First-principles data

## trigonal Cd2HgSeTe2 (P3m1), neutral V_Hg defect (site 1 of 2), 36-atom supercell
TM results
calculated E_LUMO − E_HOMO: 0.000 eV